Within rev-vdW-DF2, MgSnO2 (P4mm) (remark: doubtful) is found to have a hole mass (harmonic mean over directions) of 2.652 m_e.